DFT results

NbFeSb (F-43m)
functional: LDA
theoretical smallest direct gap: 1.148 eV

Zn2SSe (P3m1)
functional: PBE
bulk modulus: 63 GPa